1. palladium telluride (PdTe5) (P2/m, no. 10): r²SCAN+rVV10 elongation of the equilibrium crystal shape 1.07, Wulff shape flatness 1.2, percentage area of the main crystallographic form in the equilibrium habit 33 %, weighted surface energy of the Wulff shape 0.35 J m-2, E_f of a 5 nm nanoparticle -0.063 eV per atom, Wulff crystal sphericity 0.90
2. Rb3OCl (Pnma, no. 62), no spin: r²SCAN+rVV10 ρ 3.59 g/cm3, E_coh per atom 2.93 eV per atom